First-principles data

KH$_4$WNS$_4$ (I$\bar{4}$) by LDA (remark: doubtful) => direction-averaged hole mass m$_h$ (harmonic mean) 2.274 m₀
AlSiTe (R-3m) by HLE17 => direction-averaged hole mass m$_h$ (harmonic mean) 0.434 m₀
Ag2GaScS4 (I-4) by PBEsol => direction-averaged hole mass m$_h$ (harmonic mean) 2.095 m₀, Voigt–Reuss–Hill shear modulus 13.16 GPa, Young's modulus (Voigt–Reuss–Hill average) 37.12 GPa, C11 77.93 GPa, C12 62.41 GPa
CuZn$_2$BS$_4$ (I$\bar{4}$) by HSEsol => direction-averaged hole mass m$_h$ (harmonic mean) 0.474 m₀, Voigt–Reuss–Hill shear modulus 48.04 GPa, Young's modulus (Voigt–Reuss–Hill average) 124.2 GPa, C11 144.5 GPa, C12 77.69 GPa, C13 79.04 GPa
NaScSeTe (I2$_1$2$_1$2$_1$) by PBEsol => direction-averaged hole mass m$_h$ (harmonic mean) 0.655 m₀
MoSiGe (P3$_2$12) by MS0 (remark: doubtful: the gap is so narrow that the bands may be inverted) => direction-averaged hole mass m$_h$ (harmonic mean) 0.498 m₀
BaAg2SiS2Te2 (C2) by PBEsol => direction-averaged hole mass m$_h$ (harmonic mean) 0.409 m₀
Sc2ZnGeO6 (R-3) by PBEsol (remark: doubtful) => direction-averaged hole mass m$_h$ (harmonic mean) 3.543 m₀
ordered In$_{0.8}$Al$_{0.2}$Sb (I$\bar{4}$) by r²SCAN => direction-averaged hole mass m$_h$ (harmonic mean) 0.068 m₀
Al4PAsSb2 (Amm2) by r²SCAN => direction-averaged hole mass m$_h$ (harmonic mean) 0.243 m₀, max. Γ phonon freq. (computed cell) 374.5 1/cm
ordered Sc$_{0.6}$In$_{0.4}$N (I4/mmm) by MGGAC => direction-averaged hole mass m$_h$ (harmonic mean) 0.554 m₀
CsRbLiRhBr$_6$ (P3m1) by WC (remark: doubtful) => direction-averaged hole mass m$_h$ (harmonic mean) 2.486 m₀
Li$_4$NCl (R$\bar{3}$m) by PBEsol (remark: doubtful) => direction-averaged hole mass m$_h$ (harmonic mean) 0.967 m₀
KCd$_2$InSe$_2$S$_2$ (Fmm2) by rMS-RPBEl (remark: doubtful: it relaxed to a cell whose proportions differ from the given one's by over 8%) => direction-averaged hole mass m$_h$ (harmonic mean) 0.668 m₀
YLuNb$_2$O$_8$ (I$\bar{4}$) by PBEsol => direction-averaged hole mass m$_h$ (harmonic mean) 1.922 m₀, max. Γ phonon freq. (computed cell) 784.2 1/cm
Sn$_4$RuP$_4$ (P1) by LAK (remark: doubtful) => direction-averaged hole mass m$_h$ (harmonic mean) 1.213 m₀